Al8Pd4Th [I4/mmm] was studied in LDA, where its density of electronic states g(E) within roughly 0.4 eV on either side of the Fermi level equals 0.347 states/eV per atom. Within PBEsol, a neutral Al vacancy (VAl) in AlIr3 [Pm-3m] (cell size N_atoms = 32) is found to have a density of electronic states g(E) within roughly 0.4 eV on either side of the Fermi level of 0.936 states/eV per atom. Neutral interstitial Zn (Zn_i) in ZnGePAs [R3m] (cell size N_atoms = 28) was studied in LDA, where its density of electronic states g(E) within roughly 0.4 eV on either side of the Fermi level equals 0.234 states/eV per atom. Within r2SCAN, Ge substituting for Si (next to 3 Co, 6 Si and 1 Ti) in TiCoNiSi6 [P3m1] (1 in 24) is found to have a density of electronic states g(E) within roughly 0.4 eV on either side of the Fermi level of 0.248 states/eV per atom.